[r2SCAN] Ba3Mg2In (Cmmm, No. 65): volume = 40.6 Å³ per atom
[r²SCAN+U] MnCr2V3(PO4)6 (P1, No. 1): volume = 11.8 Å³ per atom
[r2SCAN] ScCr2HfS6 (R3, No. 146): volume = 19.5 Å³ per atom
[r²SCAN+U] Sr3Cr2NbO9 (P-3m1, No. 164): volume = 11.9 Å³ per atom